Calculations on Nb3Ni2 [I4/mmm] with GGA-PBEsol yield a calculated band gap of 0.00 eV. Calculations on Cr2CoGe [F-43m, cubic] with PBEsol+DMFT yield a calculated band gap of 0.00 eV. Calculations on a slab model of the (100) surface of SrScP (around 10 Å in thickness, indices relative to the ordered structure's axes, outermost Sc exchanged for Y) with HSE yield a calculated band gap of 0.00 eV. Calculations on the (001) surface of Ag4TeO5 [I4/m, tetragonal] (5.9 Å thick film) with HSE yield a calculated band gap of 1.01 eV. With HSE, we obtain for the (101) surface of La4YSn3 [I4/mcm, tetragonal] (8.3 Å thick film) a calculated band gap of 0.00 eV. Calculations on a (100) film of MgScHf (about 8 Å thick, with In for the outermost Mg) with r²SCAN yield a calculated band gap of 0.00 eV. With r²SCAN, we obtain for the (100) surface of GdZnAsO [P4/nmm, tetragonal] (3.9 Å thick film) a calculated band gap of 1.25 eV. With DSH, we obtain for Na3AuCo4O8 [Imm2, orthorhombic] a calculated band gap of 3.08 eV. Calculations on ZrTiGe2O8 [I-4, tetragonal] with GGA-PBEsol yield a calculated band gap of 2.71 eV. Calculations on CsRbH2BrCl3 [C2] with HSE yield a calculated band gap of 5.90 eV. With HSE12s, we obtain for the (010) surface of ScAlO3 (scandium orthoaluminate) [P2_1/m, monoclinic] (6.5 Å thick film) a calculated band gap of 5.11 eV. Calculations on the (100) surface of PuPd2Si2 [I4/mmm] (4.0 Å film) with PBEsol+SOC (remark: not the ground state) yield a calculated band gap of 0.00 eV.